Computed values

r2SCAN predicts that NiSi2 (Fm-3m) (C1 fluorite lattice, fully relaxed shear along [110] on the (001) plane) (remark: past the first instability in r2SCAN) has a shortest Si-Si distance (among the unstrained crystal's neighbours, at the highest stress) of 2.37 Å, a longest Si-Si distance (among the unstrained crystal's neighbours, at the highest stress) of 3.28 Å, a shortest Ni-Si distance (among the unstrained crystal's neighbours, at the highest stress) of 2.21 Å and a longest Ni-Si distance (among the unstrained crystal's neighbours, at the highest stress) of 2.63 Å.